rev-vdW-DF2 predicts that an ordered monolayer of the phosphonic acid C12H27O3P (R-PO(OH)2 → RPO3H* + H*, R = dodecyl, H* on a surface anion) on bare rutile TiO2(110) (coverage 2.61 molecules nm⁻², 1 per surface cell) (remark: sensitive to the slab's thickness) has a number of gauche defects in the chains of 0 per cell, a ⟨N_bonds⟩ (molecule–surface) of 2 per molecule and a mean bond length between adsorbate O and surface Ti of 2.04 angstrom.

rev-vdW-DF2 gives an ordered monolayer of the amine C18H39N (R-NH2 → RNH2*, R = octadecyl) on bare Cu(100) (5.26 molecules per nm², 2 per cell) (remark: not every molecule is bonded to the surface) a number of gauche defects in the chains of 0 per cell, a ⟨N_bonds⟩ (molecule–surface) of 0.5 per molecule and an adsorbate–surface N–Cu bond length of 2.08 angstrom.

rev-vdW-DF2 gives an ordered monolayer of the alcohol C10H5F17O (R-OH → RO* + H*, R = 1H,1H,2H,2H-perfluorodecyl, H* on a surface anion) on bare Cu2O(111) (3.23 molecules per nm², 1 per cell) (remark: a non-stoichiometric surface may be more stable; protons moved, so the layer isn't quite the equation's product; includes a rearrangement of the surface) a number of gauche defects in the chains of 0 per cell, a ⟨N_bonds⟩ (molecule–surface) of 1 per molecule and an adsorbate–surface O–Cu bond length of 1.95 angstrom.

rev-vdW-DF2 predicts that an ordered monolayer of the sulfonic acid C4H10O3S (R-SO3H → RSO3* + ½ H2, R = butyl) on bare W(110) substrate (coverage 3.54 molecules nm⁻², 1 per surface cell) has a number of gauche defects in the chains of 0 per cell, a ⟨N_bonds⟩ (molecule–surface) of 3 per molecule and a mean bond length between adsorbate O and surface W of 2.26 angstrom.

rev-vdW-DF2 predicts that an ordered monolayer of the alkyne C6H10 (R-C≡CH → RCC* + ½ H2, R = butyl) on bare Co(0001) substrate (coverage 4.76 molecules nm⁻², 1 per surface cell) has a number of gauche defects in the chains of 0 per cell, a ⟨N_bonds⟩ (molecule–surface) of 6 per molecule and a mean bond length between adsorbate C and surface Co of 2.00 angstrom.

rev-vdW-DF2 gives an ordered monolayer of the sulfonic acid C4H10O3S (R-SO3H → RSO3* + ½ H2, R = butyl) on bare Mo(110) substrate (coverage 4.77 molecules nm⁻², 1 per surface cell) a number of gauche defects in the chains of 0 per cell, a ⟨N_bonds⟩ (molecule–surface) of 3 per molecule and a mean bond length between adsorbate O and surface Mo of 2.24 angstrom.

rev-vdW-DF2 gives an ordered monolayer of the alkyne C6H10 (Si-H* + R-C≡CH → Si-CH=CHR*, R = butyl) on (100)-oriented silicon (2x1 reconstruction, each dimer atom passivated by one hydrogen atom) (coverage 3.38 molecules nm⁻², 2 per surface cell) a number of gauche defects in the chains of 0 per cell, a ⟨N_bonds⟩ (molecule–surface) of 1 per molecule and a mean bond length between adsorbate C and surface Si of 1.87 angstrom.

rev-vdW-DF2 gives an ordered monolayer of the carboxylic acid C13H23F3O2 (R-COOH → RCOO* + ½ H2, R = 12,12,12-trifluorododecyl) on bare Ru(0001) (3.97 molecules per nm², 1 per cell) a number of gauche defects in the chains of 0 per cell, a ⟨N_bonds⟩ (molecule–surface) of 2 per molecule and a mean bond length between adsorbate O and surface Ru of 2.10 angstrom.

rev-vdW-DF2 gives an ordered monolayer of the alcohol C4H10O (R-OH → RO* + H*, R = butyl, H* on a surface anion) on HfO2(-111) (monoclinic, clean surface) (coverage 2.29 molecules nm⁻², 1 per surface cell) a number of gauche defects in the chains of 0 per cell, a ⟨N_bonds⟩ (molecule–surface) of 1 per molecule and an adsorbate–surface O–Hf bond length of 2.02 angstrom.

rev-vdW-DF2 predicts that an ordered monolayer of the thiol C11H24S (R-SH → RS* + ½ H2, R = undecyl) on bare TiN(100) (4.48 molecules per nm², 2 per cell) has a number of gauche defects in the chains of 0 per cell, a ⟨N_bonds⟩ (molecule–surface) of 2 per molecule and a mean bond length between adsorbate S and surface Ti of 2.62 angstrom.

rev-vdW-DF2 predicts that an ordered monolayer of the sulfonic acid C10H5F17O3S (R-SO3H → RSO3* + H*, R = 1H,1H,2H,2H-perfluorodecyl, H* on a surface anion) on bare α-Al2O3(0001) (3.41 molecules per nm², 2 per cell) has a number of gauche defects in the chains of 0 per cell, a ⟨N_bonds⟩ (molecule–surface) of 1.5 per molecule and a mean bond length between adsorbate O and surface Al of 1.85 angstrom.

rev-vdW-DF2 gives an ordered monolayer of the aminosilane C16H37NSi (O-H* + R-SiMe2(NMe2) → O-SiMe2R* + HNMe2, R = dodecyl) on α-cristobalite SiO2(101) with 4.9 single silanols per nm² (2.45 molecules per nm², 2 per cell) a number of gauche defects in the chains of 0 per cell, a ⟨N_bonds⟩ (molecule–surface) of 1 per molecule and a mean bond length between adsorbate Si and surface O of 1.69 angstrom.